First-principles data

PBEsol predicts that the (11-20) surface of NbMoB4 (P6/mmm) (6.2 Å film) has a specific surface energy of 2.64 J/m^2.
PBE gives the ordered Cd₀.₅Zn₀.₅Te(11-20) surface (R3m) (film 9.0 angstroms in thickness) an electron affinity (EA) of 3.75 eV.